DFT results

| formula | symmetry | method | result |
|---|---|---|---|
| YTi4N5 | P-1 | r²SCAN | volume 10.4 Å³/atom |
| Ti3Ta7V2Cr18 | R3m | r²SCAN | net moment 0.00 μB/atom |